First-principles data

## Cs₂MoBr₅I in I4mm
SevenNet-l3i5 (machine-learned potential) results
arithmetic mean of the Voigt and Reuss shear moduli: 3.50 GPa
Young's modulus (Voigt–Reuss–Hill average): 9.09 GPa
c11: 13.47 GPa
c12: 4.25 GPa
c13: 5.69 GPa
c33: 10.11 GPa

## lead cadmium tin telluride (Pb₂CdSnTe₄) in R3̄m
SevenNet-l3i5 (machine-learned potential) results
arithmetic mean of the Voigt and Reuss shear moduli: 16.25 GPa
Young's modulus (Voigt–Reuss–Hill average): 42.98 GPa
c11: 60.44 GPa
c12: 30.08 GPa
c13: 31.02 GPa
c33: 57.43 GPa

## MgMnRu2 in R-3m
PET-OMat-S (machine-learned potential) results
arithmetic mean of the Voigt and Reuss shear moduli: 70.11 GPa
Young's modulus (Voigt–Reuss–Hill average): 186.3 GPa
max. Γ phonon freq. (computed cell): 358.5 cm⁻¹
Poisson's ratio νH in the Hill approximation: 0.329
aggregate compressional wave velocity VP: 5.701 km/s
transverse elastic wave velocity in the polycrystal: 2.879 km/s

## tungsten gold selenide (W₂AuSe₄) in Fd3̄m
PET-OMat-S (machine-learned potential) results
arithmetic mean of the Voigt and Reuss shear moduli: 11.55 GPa
Young's modulus (Voigt–Reuss–Hill average): 33.17 GPa
c11: 107.5 GPa
c12: 76.53 GPa
c44: 9.48 GPa
Poisson's ratio νH in the Hill approximation: 0.436

## AgSbTe in Pnma
SevenNet-l3i5 (machine-learned potential) results
arithmetic mean of the Voigt and Reuss shear moduli: 7.24 GPa
Young's modulus (Voigt–Reuss–Hill average): 20.06 GPa
Poisson's ratio νH in the Hill approximation: 0.386
aggregate compressional wave velocity VP: 2.560 km/s
transverse elastic wave velocity in the polycrystal: 1.104 km/s
θD from elastic constants: 115.4 K

## lithium iron oxide (LiFeO₃) in R3̄
MACE-MPA-0+D3(BJ) (machine-learned potential) results
arithmetic mean of the Voigt and Reuss shear moduli: 25.36 GPa
Young's modulus (Voigt–Reuss–Hill average): 68.86 GPa
Poisson's ratio νH in the Hill approximation: 0.358

## Ag-Cu compound AgCu₈ in C2/m
PET-OMat-S (machine-learned potential) results
arithmetic mean of the Voigt and Reuss shear moduli: 40.21 GPa
Young's modulus (Voigt–Reuss–Hill average): 109.6 GPa
ΔE (vs. I4/mmm phase): 2.75 meV per atom
Poisson's ratio νH in the Hill approximation: 0.362
aggregate compressional wave velocity VP: 4.522 km/s
transverse elastic wave velocity in the polycrystal: 2.101 km/s

## sodium hafnium fluoride (Na₂HfF₆) in Immm
DFT (PBEsol) results
arithmetic mean of the Voigt and Reuss shear moduli: 28.66 GPa
Young's modulus (Voigt–Reuss–Hill average): 73.25 GPa
Poisson's ratio νH in the Hill approximation: 0.278
aggregate compressional wave velocity VP: 4.319 km/s
transverse elastic wave velocity in the polycrystal: 2.395 km/s

## Li-Ti-Rh-Pb compound LiTiRhPb in F4̄3m, at the lattice parameters of LiZrRhPb
rVV10 results
arithmetic mean of the Voigt and Reuss shear moduli: 23.89 GPa
Young's modulus (Voigt–Reuss–Hill average): 64.79 GPa
c11: 98.23 GPa
c12: 63.34 GPa
c44: 29.49 GPa

## Co2Ag3Cu2 in C2/m
MACE-MPA-0 (machine-learned potential) results
arithmetic mean of the Voigt and Reuss shear moduli: 31.72 GPa
Young's modulus (Voigt–Reuss–Hill average): 86.62 GPa
Poisson's ratio νH in the Hill approximation: 0.365
aggregate compressional wave velocity VP: 4.001 km/s
transverse elastic wave velocity in the polycrystal: 1.844 km/s
θD from elastic constants: 253.9 K

## Hf₂Cu₂GaSiAs₂ in P4̄m2
PET-OMat-S (machine-learned potential) results
arithmetic mean of the Voigt and Reuss shear moduli: 59.63 GPa
Young's modulus (Voigt–Reuss–Hill average): 153.3 GPa
c11: 199.0 GPa
c12: 98.03 GPa
c13: 83.00 GPa
c33: 158.4 GPa

## SrCoInO6 in P-31c
PET-OMat-S (machine-learned potential) results
arithmetic mean of the Voigt and Reuss shear moduli: 30.25 GPa
Young's modulus (Voigt–Reuss–Hill average): 79.86 GPa
c11: 134.0 GPa
c12: 77.67 GPa
c13: 46.58 GPa
c33: 86.83 GPa